Calculated properties

## the Σ19 (32-50)[0001] symmetric tilt grain boundary in hcp Ru
DFT (PBEsol) results
remark: not checked against measurements; a lower structure may exist; the work of separation may be too high; may not be converged
work of separation: 6.07 J/m²

## SiF2 adsorbed on Si/Ti-terminated C54-TiSi2(131) (axes a < b < c)
rev-vdW-DF2 results
remark: this method missed its lab check
adsorption energy (negative if bound): -2.49 eV
formation energy (against HF(g), SiH4(g) and H2(g)): -3.59 eV